r²SCAN predicts that Yb4O4Se3 in C2/m has an electrons per atom (filled shells, Yb 5d) of 1.2, a band centre from the Fermi level (filled shells, Yb 5d) of -3.69 eV, an electrons per atom (filled shells, Yb 4f) of 13.2, a band centre from the Fermi level (filled shells, Yb 4f) of -1.75 eV, an electrons per atom (filled shells, O 2p) of 4.9 and a band centre from the Fermi level (filled shells, O 2p) of -3.49 eV. r²SCAN predicts that Pt6Zn8Ga in R-3 has an electrons per atom (filled shells, Ga 4p) of 2.5 and a band centre from the Fermi level (filled shells, Ga 4p) of -4.46 eV. r²SCAN+rVV10 predicts that KYbPS4 in #62 has an electrons per atom (filled shells, K 3p) of 6.0, a band centre from the valence band top (filled shells, K 3p) of -15.70 eV, an electrons per atom (filled shells, Yb 5d) of 1.4, an electrons per atom (filled shells, Yb 4f) of 13.9, a band centre from the valence band top (filled shells, Yb 4f) of -0.09 eV and an electrons per atom (filled shells, P 3p) of 2.8. r²SCAN predicts that KTl(CN)4 in #88 has an electrons per atom (filled shells, K 3p) of 6.0, a band centre from the valence band top (filled shells, K 3p) of -9.97 eV, an electrons per atom (filled shells, Tl 6s) of 0.9, a band centre from the valence band top (filled shells, Tl 6s) of -6.53 eV, an electrons per atom (filled shells, Tl 6p) of 1.5 and a band centre from the valence band top (filled shells, Tl 6p) of -1.94 eV. r²SCAN gives K2Li14Pb3O14 in #71 an electrons per atom (filled shells, O 2p) of 5.2 and a band centre from the valence band top (filled shells, O 2p) of -1.25 eV. r²SCAN gives BaSrAg2Zn2 in #164 an electrons per atom (filled shells, Ba 5p) of 6.0, a band centre from the Fermi level (filled shells, Ba 5p) of -14.12 eV, an electrons per atom (filled shells, Ag 4d) of 9.9, a band centre from the Fermi level (filled shells, Ag 4d) of -5.07 eV, an electrons per atom (filled shells, Zn 3d) of 10 and a band centre from the Fermi level (filled shells, Zn 3d) of -7.51 eV. r²SCAN+rVV10 predicts that Ba5GeSb2 in #62 has an electrons per atom (filled shells, Ba 5p) of 6.0, a band centre from the valence band top (filled shells, Ba 5p) of -13.66 eV, an electrons per atom (filled shells, Ge 4s) of 1.7, a band centre from the valence band top (filled shells, Ge 4s) of -6.75 eV, an electrons per atom (filled shells, Ge 4p) of 4.3 and a band centre from the valence band top (filled shells, Ge 4p) of -0.52 eV. r²SCAN gives SrGeS2 in Pm an electrons per atom (filled shells, Ge 4s) of 1.7, a band centre from the valence band top (filled shells, Ge 4s) of -7.14 eV, an electrons per atom (filled shells, Ge 4p) of 2.1, an electrons per atom (filled shells, S 3p) of 4.9 and a band centre from the valence band top (filled shells, S 3p) of -2.65 eV. r²SCAN gives ScAlCO in P63mc an electrons per atom (filled shells, O 2p) of 5.1 and a band centre from the valence band top (filled shells, O 2p) of -4.95 eV. r²SCAN predicts that Mg2ZrRh in P4mm has an electrons per atom (filled shells, Zr 4d) of 3.2, a band centre from the Fermi level (filled shells, Zr 4d) of -2.16 eV, an electrons per atom (filled shells, Rh 4d) of 8.5 and a band centre from the Fermi level (filled shells, Rh 4d) of -2.90 eV. r²SCAN gives Pt5CuSi in #123 an electrons per atom (filled shells, Pt 5d) of 9.0, a band centre from the Fermi level (filled shells, Pt 5d) of -3.31 eV, an electrons per atom (filled shells, Cu 3d) of 9.7, a band centre from the Fermi level (filled shells, Cu 3d) of -2.22 eV, an electrons per atom (filled shells, Si 3p) of 2.7 and a band centre from the Fermi level (filled shells, Si 3p) of -5.25 eV. r²SCAN+U+rVV10 predicts that Cs2TiI5 in #107 has an electrons per atom (filled shells, Cs 5p) of 6.0, a band centre from the valence band top (filled shells, Cs 5p) of -7.87 eV, an electrons per atom (filled shells, Ti 3d) of 2.6, a band centre from the valence band top (filled shells, Ti 3d) of -1.55 eV, an electrons per atom (filled shells, I 5p) of 5.5 and a band centre from the valence band top (filled shells, I 5p) of -1.79 eV.